crystal, space group, method, result
K5Na3O4, Amm2, HSE06 hybrid DFT, theoretical Eg 3.00 eV
LaB2O4Cl, P-1, r2SCAN meta-GGA, heat of formation -2.96 eV/atom
Mn2CoNiGe2, P-6m2, r2SCAN meta-GGA, volumetric mass density 8.05 g/cm³; decomposition energy ΔEd (compound minus competing phases) 34 meV per atom; cohesive energy of the solid 4.18 eV/atom; N(EF) 0.45 per eV per atom
Ba(OH)2·H2O, Pmc21, r²SCAN+rVV10, volume 10.3 A^3/atom